Simulation summary

A Zn atom (neighbours O at 1.91, 1.99, 2.09 and 2.26 Å; H at 1.81 Å; nearest metal Zn at 2.81 Å; 1.81 Å from the defect) at an O vacancy holding one H (charge +1; as H on metal; the missing O was bonded to 2 In, 1 Ga and 1 Zn; nearest metals In at 2.1 Å, Zn at 2.2 Å, Ga at 2.2 Å, In at 2.8 Å and Ga at 3.3 Å) in amorphous InGaZnO4 quenched at 3 K/ps was studied in r2SCAN ΔSCF (remark: not checked against measurements; a learned potential made the glass; includes a lasting rearrangement of the glass; without the cell's charged background, about 0.2 eV higher per unit of positive charge), where its core-electron binding energy shift ΔCEBE of Zn 2p from the Zn mean in the defect-free film equals -0.07 eV.